With r2SCAN + transition-state theory with a kT/h prefactor, we obtain for an O vacancy near the interface of amorphous HfO2 on amorphous InGaZn4O7 (0.1 Å into the amorphous InGaZn4O7 from interface 2, total charge +1, reaction: H in the O vacancy → the vacancy + H on a nearby anion) (remark: one path at one site in one model; not checked against measurements) a log10 k_f (k_f in s⁻¹, ZPE-corrected) at 125 °C of -11.7 and a log10 k_f (k_f in s⁻¹, ZPE-corrected) at 400 °C of -1.4.